BaCu2O2 in I41/amd, Mn substituting for Cu, 1 in 12 | AM05 (remark: doubtful: it includes the strain energy of another functional's geometry) | substitution energy 0.35 eV
Ag₂Cu in C2/m, No. 12, indium replacing silver (site 3 of 3), 1 of 24 replaced | GGA-PBEsol | substitution energy -0.34 eV
AlIn₃N₇Sc₃ in R3m, No. 160, yttrium replacing scandium (site 1 of 3), 1 of 9 replaced | optB88-vdW (remark: doubtful: it includes the strain energy of another functional's geometry) | substitution energy 0.66 eV
AgCu2O4 in C2/c, Zn substituting for Cu, 1 in 8 | N12 (remark: doubtful: it includes the strain energy of another functional's geometry) | substitution energy -0.87 eV
AgCN₄H₄ in P1̄, No. 2, mercury replacing silver, 1 of 4 replaced | rVV10 | substitution energy 0.78 eV
Cu₃PSSe₃ in Cm, No. 8, tellurium replacing selenium (site 1 of 2), 1 of 12 replaced | TM (remark: doubtful: it includes the strain energy of another functional's geometry) | substitution energy 0.42 eV
AlCNbZr in P3̄m1, No. 164, silicon replacing aluminum, 1 of 8 replaced | r²SCAN | substitution energy -0.19 eV
Pb7S2Te5 in P-1, Ge substituting for Pb (next to 3 S and 3 Te), 1 in 14 | SCAN+rVV10 (remark: doubtful: it includes the strain energy of another functional's geometry) | substitution energy 0.84 eV
BaCu₂S₄Sn in P3₁21, No. 152, arsenic replacing sulfur (site 1 of 2), 1 of 12 replaced | MACE-MPA-0 (machine-learned potential) | substitution energy 1.23 eV
Cu3Au-type Ni₃Pt, gallium replacing platinum, 1 of 8 replaced | AM05 (remark: doubtful: it includes the strain energy of another functional's geometry) | substitution energy -0.92 eV
Al₃Ca₃Ge₂Pd in P31m, No. 157, arsenic replacing germanium, 1 of 6 replaced | GGA-PBEsol | substitution energy -0.94 eV
Cd₃Pb₃S₄Se₂ in Cm, No. 8, aluminum replacing cadmium (next to 4 S), 1 of 9 replaced | r2SCAN+rVV10 | substitution energy -0.61 eV
D88 Si₃Ti₅, iron replacing silicon, 1 of 12 replaced | LDA (remark: doubtful: it includes the strain energy of another functional's geometry) | substitution energy 2.30 eV
SrLaCuTe3 in Cmcm, Zn substituting for Cu, 1 in 6 | PET-OMat-S+D3(BJ) (machine-learned potential) | substitution energy 0.02 eV
Al₂NbTi in P4/mmm, No. 123, hafnium replacing niobium, 1 of 8 replaced | PET-MAD-S 1.6 (machine-learned potential) | substitution energy -0.06 eV
chalcopyrite AgAlS2 in I-42d, Ir substituting for Al, 1 in 8 | r2SCAN+D3(BJ)-ATM | substitution energy 4.84 eV
Ca₂LiNSe in P4/mmm, No. 123, germanium replacing nitrogen, 1 of 8 replaced | GGA-PBEsol (remark: doubtful) | substitution energy 4.10 eV
Hf₂RhRu in Fm3̄m, No. 225, iron replacing rhodium, 1 of 8 replaced | r2SCAN+rVV10 | substitution energy 1.17 eV
CrFr₂Se₂ in Ibam, No. 72, copper replacing chromium, 1 of 6 replaced | r²SCAN | substitution energy 0.31 eV
GeSn₂Te₄ in P1̄, No. 2, antimony replacing tin, 1 of 10 replaced | HSE | substitution energy 0.29 eV
Al₂CoLaMg in P4/mmm, No. 123, nickel replacing cobalt, 1 of 8 replaced | r2SCAN+rVV10 | substitution energy -0.23 eV
Pb₃S₂Se₂Sn in Pmm2, No. 25, phosphorus replacing selenium (next to 6 Pb), 1 of 8 replaced | TM (remark: doubtful: it includes the strain energy of another functional's geometry) | substitution energy 1.65 eV
AlB2-type TiB2 in P6/mmm, Pb substituting for Ti, 1 in 8 | r2SCAN+SOC | substitution energy 10.24 eV
InMgN₃Si in Cc, No. 9, aluminum replacing silicon, 1 of 8 replaced | HSE (remark: doubtful: it includes the strain energy of another functional's geometry) | substitution energy 2.74 eV